Simulation summary

In2PSb(110) surface (space group Amm2), 6.4 Å film; r2SCAN meta-GGA; density of states within about 0.2 eV of the Fermi level 0.364 states/eV per atom